Calculated properties

PBEsol run on CoPd7 in I4/mmm finished: transport electron phonon coupling (carriers by spin, minority) = 0.47
r2SCAN+U run on SrNiSi₂O₆ in C2/c, at a temperature of 600 K finished: frequency below which heat is carried (50%) = 86 cm-1, frequency below which heat is carried (90%) = 446 cm-1
r2SCAN+rVV10 run on Cs₃SbS₃ in P2₁3 finished: vibrational free energy (50 K) = 20 meV/atom, vibrational free energy (100 K) = 10 meV/atom, vibrational free energy (200 K) = -22 meV/atom, vibrational free energy (298 K) = -65 meV/atom, vibrational free energy (600 K) = -243 meV/atom, vibrational free energy (1000 K) = -538 meV/atom
r2SCAN+rVV10 run on 3R-MoSeS, at a temperature of 600 K finished: cubic forces at classical thermal displacements percent of harmonic = 17, four phonon percent of heat carrying phonons scattering = 4, tunnelling percent of conductivity = 0.00
r2SCAN+rVV10 run on WMoSe₃S in P3m1 finished: highest phonon frequency = 423 cm-1, mean phonon frequency = 220 cm-1, Debye temperature of the mean phonon frequency = 422 K, widest phonon gap = 0 cm-1, zero point energy = 40.9 meV/atom, isochoric specific heat at 298 K = 0.245 J/(g K)
r2SCAN+rVV10 run on NbIrS4 in Pmn21, at 300 K finished: cubic forces at classical thermal displacements percent of harmonic = 14, four phonon percent of heat carrying phonons scattering = 3, tunnelling percent of conductivity = 1
r2SCAN+U run on YMoO₃ in Pnma, at a temperature of 300 K finished: cubic forces at classical thermal displacements percent of harmonic = 15, four phonon percent of heat carrying phonons scattering = 28, tunnelling percent of conductivity = 31
r2SCAN+rVV10 run on Bi₈Te₉ in R-3m finished: mean on site force constant (Bi) = 74 N/m, mean on site force constant (Te) = 66 N/m
r2SCAN + spin-orbit coupling run on HfSnO4 in I41md, electrons finished: Seebeck coefficient at 600 K (doping 1e+18 per cm³) = -450 μV/K, Seebeck coefficient at 600 K (doping 1e+19 per cm³) = -256 μV/K, Seebeck coefficient at 600 K (doping 1e+20 per cm³) = -96 μV/K
r2SCAN + spin-orbit coupling run on cubic BaZrO₃, electrons finished: Seebeck coefficient at 900 K (doping 1e+18 per cm³) = -697 μV/K, Seebeck coefficient at 900 K (doping 1e+19 per cm³) = -499 μV/K, Seebeck coefficient at 900 K (doping 1e+20 per cm³) = -305 μV/K, Seebeck coefficient at 900 K (doping 1e+21 per cm³) = -136 μV/K
r2SCAN+rVV10 run on Cs2Mn3Te4 in Ibam, at 300 K finished: frequency below which heat is carried (50%) = 30 cm-1, frequency below which heat is carried (90%) = 64 cm-1
r2SCAN run on ZnAl₂Te₂Se₂ in C2 finished: Frohlich mass (hole) = 0.69 m_e, Frohlich mass (electron) = 0.24 m_e
r2SCAN + spin-orbit coupling run on Ag₂SnGeS₄ in Pmn2₁, holes finished: Seebeck coefficient at 900 K (doping 1e+18 per cm³) = 713 μV/K, Seebeck coefficient at 900 K (doping 1e+19 per cm³) = 514 μV/K, Seebeck coefficient at 900 K (doping 1e+20 per cm³) = 317 μV/K, Seebeck coefficient at 900 K (doping 1e+21 per cm³) = 127 μV/K
r2SCAN run on CaLa₂TiO₆ in P2₁/c finished: electronic permittivity = 4.70, ionic permittivity = 29.2, refractive index = 2.17, birefringence = 0.051, reflectance below the gap = 0.136, electronic polarisability = 17.9 Å³ per formula unit
r2SCAN run on ScAlO₃ in R-3, at a temperature of 300 K finished: frequency below which heat is carried (50%) = 111 cm-1, frequency below which heat is carried (90%) = 321 cm-1
r2SCAN run on CaPdIrO6 in P-31c, at 300 K finished: lattice thermal conductivity (a) = 13 W/(m K), lattice thermal conductivity (b) = 13 W/(m K), lattice thermal conductivity (c) = 4.3 W/(m K)
HSE06 + spin-orbit coupling run on Ag₂GeF₆ in P2₁/c, holes (remark: The holes are so heavy that they may hop rather than move in bands, which the calculation assumes) finished: highest power factor over relaxation time (300 K) = 6.8 ×10¹⁰ W/(m K² s), highest power factor over relaxation time (600 K) = 5.5 ×10¹⁰ W/(m K² s), highest power factor over relaxation time (900 K) = 4.6 ×10¹⁰ W/(m K² s)
r2SCAN+rVV10 run on Ba(PF₆)₂ in P1 (remark: without LO-TO splitting) finished: highest zone-center phonon frequency = 948 cm-1
r2SCAN run on ZnBeSe₂ in P-4m2 finished: mean phonon frequency (Zn) = 156 cm-1, mean phonon frequency (Be) = 435 cm-1, mean phonon frequency (Se) = 166 cm-1
HSE06 + spin-orbit coupling run on ScAsS₃ in Pnma finished: undoped Seebeck coefficient (a, 900 K) = 917 μV/K, undoped Seebeck coefficient (b, 900 K) = -705 μV/K, undoped Seebeck coefficient (c, 900 K) = 732 μV/K
r2SCAN run on ordered Mg₀.₇₅Zn₀.₂₅O in Pm-3m, at a temperature of 300 K finished: cubic forces at classical thermal displacements percent of harmonic = 13, four phonon percent of heat carrying phonons scattering = 10, tunnelling percent of conductivity = 3
HSE06 run on BaTi₂(P₂O₇)₂ in C2/c finished: electronic permittivity = 2.86, refractive index = 1.69, birefringence = 0.043, reflectance below the gap = 0.066, electronic polarisability = 24.9 Å³ per formula unit
HSE06 + spin-orbit coupling run on chalcopyrite BeSiN₂ in I-42d, holes finished: Seebeck coefficient at 600 K (doping 1e+18 per cm³) = 786 μV/K, Seebeck coefficient at 600 K (doping 1e+19 per cm³) = 588 μV/K, Seebeck coefficient at 600 K (doping 1e+20 per cm³) = 390 μV/K, Seebeck coefficient at 600 K (doping 1e+21 per cm³) = 198 μV/K
r2SCAN run on Ac₂(CN₂)S₂ in C2/m finished: rms displacement along one axis at 298 K (Ac) = 0.086 Å, rms displacement along one axis at 298 K (C) = 0.092 Å, rms displacement along one axis at 298 K (N) = 0.102 Å, rms displacement along one axis at 298 K (S) = 0.098 Å
r2SCAN run on LaMg2H7 in P41212 finished: refractive indices for light polarised (across c) = 2.329, refractive indices for light polarised (along c) = 2.362
r2SCAN run on Li₃AlN₂ in Ia-3 finished: mean phonon frequency (Li) = 469 cm-1, mean phonon frequency (Al) = 430 cm-1, mean phonon frequency (N) = 512 cm-1
r2SCAN run on Ba₂LaCu₅S₆ in C2/m finished: rms displacement along one axis at 0 K (Ba) = 0.040 Å, rms displacement along one axis at 0 K (La) = 0.035 Å, rms displacement along one axis at 0 K (Cu) = 0.053 Å, rms displacement along one axis at 0 K (S) = 0.052 Å
r2SCAN run on BaAl₂Sb₂O₇ in R32 finished: largest Pockels coefficient = 1.35 pm/V, largest n3r = 8.19 pm/V, largest n3r over the permittivity along the field = 0.90 pm/V
r2SCAN+rVV10 run on Sr₅Bi₃F in I4/mcm, at a temperature of 300 K finished: median free path (heat carriers) = 11 nm, median speed (heat carriers) = 1.6 km/s, median lifetime (heat carriers) = 7.0 ps
HSE06 + spin-orbit coupling run on Sb₂TeSe₂ in R3m finished: undoped carriers of each sign (300 K) = 8.4e+15 per cm³, undoped carriers of each sign (600 K) = 6.1e+17 per cm³, undoped carriers of each sign (900 K) = 4.3e+18 per cm³
HSE06 run on Ca₃Te₂Se in Immm finished: electronic permittivity = 5.52, refractive index = 2.35, birefringence = 0.004, reflectance below the gap = 0.162, electronic polarisability = 25.7 Å³ per formula unit
r2SCAN run on Pr₂Ta₂O₇Cl₂ in C2/m, at a temperature of 600 K finished: frequency below which heat is carried in 100 nm grains (50%) = 82 cm-1, frequency below which heat is carried in 100 nm grains (90%) = 353 cm-1